Computed values

NbAs [I4₁md, #109], freestanding NW (wire axis ∥ [100], D = 1.65 nm), Nb₂₁As₂₁ per period, 42 atoms in total | r²SCAN (remark: partly reconstructed from the ideal cut; magnetic here, unlike the bulk, perhaps spuriously; its moments gain little, and may vanish with more k-points) | largest atomic moment, m_max: 0.69 μ_B | algebraically smallest magnetic moment on any atom (largest moment defined as positive): -0.18 μ_B | sum of local magnetic moments per 42-atom cell: 0.63 μ_B
TiAl [P4/mmm, #123], freestanding NW (wire axis ∥ [110], D = 1.14 nm), hkl referred to the four-atom cell, 18 atoms/period (Al₉Ti₉) | RPBE on rescaled r2SCAN geometries | largest atomic moment, m_max: 1.25 μ_B | algebraically smallest magnetic moment on any atom (largest moment defined as positive): -1.21 μ_B | sum of local magnetic moments per 18-atom cell: 2.26 μ_B